Calculated properties

[ωB97M-V//r2SCAN+rVV10] HCHO adsorbed on the clean m-ZrO2(-111) surface, molecular adsorption, coverage 0.75 nm⁻² (remark: a bond of the surface opens): adsorption energy, defined as E(adsorbate/surface) − E(surface) − E(free adsorbate) = -1.79 eV